Computed values

| Formula | Functional | Remark | log₁₀ kub (s⁻¹), upper bound at T = 300 °C and p(N2) = 100 Pa |
|---|---|---|---|
| gas-phase reaction AlBr → Al + Br | a collision-limit estimate on ωB97M(2)//PBE0-D3(BJ) with Lindemann falloff | not checked against measurements | -33.1 |
| gas-phase reaction RuOF3 → RuF3 + O | a collision-limit estimate on CCSD(T)//PBE0-D3(BJ) with Lindemann falloff | not checked against measurements | -19.0 |
| gas-phase reaction CH3CH(CH3)NCH2 → CH3CHNCH2 + CH3 | a collision-limit estimate on ωB97M(2)//PBE0-D3(BJ) with Lindemann falloff | not checked against measurements | -10.3 |
| gas-phase reaction AlH2(EtCp) → AlH2(cyclo[C(CH2)CHCHCHCH]) + CH3 | a collision-limit estimate on ωB97M(2)//PBE0-D3(BJ) with Lindemann falloff | not checked against measurements | -11.3 |
| gas-phase reaction ZrCp2Cl2 → ZrCp2Cl + Cl | a collision-limit estimate on r2SCAN-D4//PBE0-D3(BJ) with Lindemann falloff | not checked against measurements | -21.5 |
| gas-phase reaction AlFI2 → AlFI + I | a collision-limit estimate on ωB97M-V//PBE0-D3(BJ) with Lindemann falloff | not checked against measurements | -16.2 |
| gas-phase reaction cyclo[C(CCH)CHCHCHCHCH] → cyclo[C(CCH)CHCCHCHCH] + H | a collision-limit estimate on r2SCAN-D4//PBE0-D3(BJ) with Lindemann falloff | not checked against measurements | -23.6 |
| gas-phase reaction Al(CH3CH(CH2)CH3)2(CH2CHCH2) → Al(CH3CH(CH2)CH3)(CH2CHCH2)(CH3CHCH2) + CH3 | a collision-limit estimate on PBE0-D3(BJ) with Lindemann falloff | not checked against measurements | -9.0 |
| gas-phase reaction CH2C(NH2)NH2 → CH2C(NH)NH2 + H | a collision-limit estimate on r2SCAN-D4//PBE0-D3(BJ) with Lindemann falloff | not checked against measurements | -13.6 |
| the gas-phase reaction Al(CH2CHCH2)(C2H5)2 → AlH(CH2CHCH2)(C2H5) + C2H4 | transition-state theory on ωB97M-V//PBE0-D3(BJ) with Lindemann falloff | this method missed its lab check on main-group rates; a bond opens before this saddle, over an unknown barrier | 0.4 |
| gas-phase reaction Pt(MeCp)(CH3)3 → Pt(CH3)3 + MeCp | a collision-limit estimate on CCSD(T)//PBE0-D3(BJ) with Lindemann falloff | not checked against measurements | -7.9 |
| the gas-phase reaction CF2CCHCCF → CF2CCCCF + H | a collision-limit estimate on r2SCAN-D4//PBE0-D3(BJ) with Lindemann falloff | not checked against measurements | -11.1 |